With HSE06, we obtain for Sb on Si's site near the interface of nitrided SiO2 on the polar faces of 4H-SiC (interface 1, nitrided SiO2 against the Si face ((0001)) of 4H-SiC, 3.1 Å into the 4H-SiC) (remark: one site in one model; this method missed its lab check) a +1/0 trap level above the valence band edge of 4H-SiC of 2.97 eV and a 0/-1 trap level above the valence band edge of 4H-SiC of 3.06 eV.